With PBEsol, we obtain for Ca$_{2}$SiTe$_{3}$Se in Amm2, no. 38 a mean nearest-neighbour (NN) separation for tellurium of 2.736 Å.
With HSE06, we obtain for La4Ti2N4Te3S in Amm2 a mean nearest-neighbour (NN) separation for tellurium of 3.063 Å.
With r2SCAN, we obtain for Cs4Te5Se in Cm a mean nearest-neighbour (NN) separation for tellurium of 2.716 Å and a mean nearest-neighbour (NN) separation for selenium of 2.606 Å.
Calculations on Ca$_{2}$SiTe$_{2}$Se$_{2}$ in Cmmm, no. 65 with PBEsol yield a mean nearest-neighbour (NN) separation for tellurium of 2.716 Å.
Calculations on Sn2SiTe3S in Cm with HSE06 yield a mean nearest-neighbour (NN) separation for tellurium of 2.506 Å.
With PBEsol, we obtain for Li$_{6}$P$_{2}$Te$_{3}$Se$_{5}$ in P1, no. 1 a mean nearest-neighbour (NN) separation for tellurium of 2.467 Å.
With HSE06, we obtain for LaInZnTeSe$_{2}$ in Pm, no. 6 a mean nearest-neighbour (NN) separation for tellurium of 2.679 Å and a mean nearest-neighbour (NN) separation for selenium of 2.739 Å.
With HSE06, we obtain for Ca4GeTe3S2 in P1 a mean nearest-neighbour (NN) separation for tellurium of 3.025 Å.